crystal; symmetry; functional; remark; heat of formation [eV per atom]
NaCa4B3N6; Im-3m, cubic; r²SCAN; -; -1.32
GePb2C2Sn; P3m1, trigonal; HSE; -; 1.04
Hf2W3Mn; R-3m, rhombohedral; AM05; -; -0.16
TiPdGe; P-62m, hexagonal; r²SCAN+rVV10; -; -0.73
ScHf3N2S2; P3m1, trigonal; HSE; -; -1.72
Cd2PCl2; C2/m, monoclinic; DFT-LDA; -; -0.74
Na3LiTe2; P-4m2, tetragonal; GGA-PBEsol; -; -0.90
ZrRuFeSi; F-43m, cubic; r²SCAN+rVV10; -; -0.52
MgPdCuGa; F-43m, cubic; HSE; -; -0.54
In3Ga3As4Sb2; P3m1; DFT-LDA; doubtful: it includes the strain energy of another functional's geometry; -0.15
KNaYScTe4; P2/m, monoclinic; HSE; -; -1.49
Sr3CaO8; P2; r²SCAN; -; -2.10
In4AsP3; Pm-3m; r²SCAN+D4; -; -0.12
In3AlN3As; Pmm2, orthorhombic; PET-OMat-S (machine-learned potential); -; -0.11
chalcopyrite MgSiAs2; I-42d; vdW-DF3-opt2; -; -0.31
CdIn2SiO6; R3; MACE-MPA-0 (machine-learned potential); -; -1.88
Be4Te3O; P-43m, cubic; rMS-RPBEl; -; -0.57
Ba2Zn3Si; P-6m2; PET-OMAD-S (machine-learned potential); -; -0.27
HfAuAl; P6_3/mmc, hexagonal; SevenNet-l3i5 (machine-learned potential); -; -0.56
Ag2ZnGeS3Te; Cm, monoclinic; WC; -; -0.28
ZrWMoN2; Cc, monoclinic; r²SCAN; -; -0.73
Pb2NiF6; P-3, trigonal; r²SCAN+rVV10; -; -2.50
Li2AgBiS4; I-42m, tetragonal; optPBE-vdW; -; -0.64
YZrP2; P4/mmm, tetragonal; MACE-MPA-0 (machine-learned potential); -; -1.46
As4Se3; R-3m; DFT-LDA; doubtful: it relaxed to a cell whose proportions differ from the given one's by over 8%; -0.09
PtZn2Al; P4/mmm, tetragonal; r²SCAN+SOC; doubtful: it includes the strain energy of another functional's geometry; -0.45
Mg3Y2Hf; P4/mmm; DFT-LDA; -; 0.03
NaInS2; C2, monoclinic; r²SCAN; -; -1.06
Ti4O; Pm-3m, cubic; HSE; doubtful: it includes the strain energy of another functional's geometry; -1.14
NaAg2InCl6; R3, rhombohedral; WC; -; -1.17
KBiSn2O6; P4mm, tetragonal; TPSS; doubtful: it includes the strain energy of another functional's geometry; -1.56
WRh4; I4/mmm; DFT-LDA; -; -0.08